Crystal, Space group, Case, Functional, Lattice constant a [Å], Lattice constant c [Å], Density [g/cm³], Mean distance to the nearest neighbour [Å], Mean distance from the Ca site to its 20 nearest neighbours [Å]
CaAl2ZrO6, "I-42m, tetragonal", external pressure of 5 GPa, PBEsol, 5.091, 7.352, 4.902, 1.936, 2.812